First-principles data

A Ta atom occupying a C lattice site in 4H-SiC (4H crystal with 1E20 cm-3 defects of charge +1, Ta sitting off the k-type C lattice site, carrier-phonon scattering omitted, orientation-averaged) was studied in HSE06 (partly with r2SCAN force constants) + T-matrix and Boltzmann transport (remark: the same calculation in r2SCAN missed its lab check on dopants that give free carriers; the defect's scattering is probably a little low; from a small supercell, whose images affect the defect strongly), where its reduction of the lattice thermal conductivity at 300 K equals 78 % and its added thermal resistivity at 300 K equals 7.5 m K/kW.